| crystal | space group | functional | largest spin moment on one atom [μB] |
|---|---|---|---|
| Cu₂WBr₆ | R3̄ | HSEsol | 1.547 |